First-principles data

ZnSnAsP (space group Cc), negative charge carriers (e⁻) by r2SCAN + spin-orbit coupling (remark: The undoped crystal's own electrons and holes change the coefficient by 10 μV/K or more up to 10¹⁸ per cm³ at 900 K, and the second set's often at heavier doping and lower temperature too. Those values hang on the gap, and on giving electrons and holes the same relaxation time. r2SCAN usually makes a gap too narrow. HSE06 gives these bands a gap of 1.14 eV) => thermoelectric power (TEP) at 900 K with doping of 1e+18 per cubic centimetre -369 uV/K, thermoelectric power (TEP) at 900 K with doping of 1e+19 per cubic centimetre -237 uV/K, thermoelectric power (TEP) at 900 K with doping of 1e+20 per cubic centimetre -187 uV/K